First-principles data

Formula, Symmetry, Case, Method, Remark, Result
monoclinic CrAgP₂S₆, P2/c, uniaxially strained by +1.2% along [001], r2SCAN+rVV10, not the ground state; doubtful, directionally averaged hole effective mass (harmonic mean) 0.989 mₑ
monoclinic Sc₃LuC₃, Cc, -, DFT-r2SCAN, -, lattice constant a 7.306 Å; lattice constant b 10.30 Å; cell length c 6.344 Å; density 5.885 g/cc; mean nearest-neighbour distance 2.251 Å; lattice angle β of the conventional cell 125.1 degrees
orthorhombic Al₃Rh₄Ir₂Ge₃, Pmmm, -, r2SCAN+SOC, -, mean density of states in a window of roughly ±0.4 eV centred on EF 0.334 states/eV per atom
BGa2Sb3As6, P3m1, -, r2SCAN+D3(BJ), -, mean density of states in a window of roughly ±0.4 eV centred on EF 0.275 states/eV per atom
orthorhombic CuIrC₄, Cmmm, at the lattice parameters of IrCuO₄, DFT-r2SCAN, -, mean nearest-neighbour distance 1.916 Å; average of the 3 shortest interatomic distances from the C site 1.957 Å
trigonal WAlInO₆, P3̄1c, "+2.4% biaxial strain parallel to (112̄0), zero out-of-plane strain", DFT-PBEsol, doubtful, directionally averaged hole effective mass (harmonic mean) 2.020 mₑ
β-KrF₂, -, under 3 GPa pressure, HSE06+D3, -, calculated VBM–CBM gap 4.92 eV
monoclinic AgAuCl₅, C2/m, -, DFT-HSE06, "doubtful: the cells may differ in a second way, such as a distortion that only some of them made, so their differences needn't come from the stated change", mean density of states in a window of roughly ±0.2 eV centred on EF 0.070 states/eV per atom
tetragonal Co₃MoSi₅, I4̄m2, -, PET-OMat-S (machine-learned potential), -, single-crystal elastic constant C44 71.09 GPa; Poisson's ratio from the Hill-averaged bulk and shear moduli 0.309; vL (polycrystal) 6.790 km s⁻¹; transverse acoustic velocity vT in polycrystalline form 3.568 km s⁻¹; Debye temperature from elastic constants 500.1 K
ZnSnSb2, I-42d, +1.5% uniaxial strain along [100], PET-OMat-S (machine-learned potential), -, E_strained − E_unstrained 0.782 meV per atom; axial stress under uniaxial loading (tensile positive) 0.518 GPa
rhombohedral B₆AlSb₆As, R3m, under 2 GPa pressure, DFT-r2SCAN, -, atomic volume 18.5 A^3/atom
monoclinic C₂H₆Ca, P2₁/c, -, r2SCAN+D3(BJ), -, density 1.441 g/cc; mean nearest-neighbour distance 1.244 Å; lattice constant a 6.752 Å; lattice constant b 7.657 Å; cell length c 6.681 Å; lattice angle β of the conventional cell 110.6 degrees